GFN1-xTB (tight binding) predicts that orthorhombic ordered Sn₀.₂Si₀.₈C (Imm2) has a G_VRH of 121.1 GPa and a VRH Young's modulus of 301.0 GPa.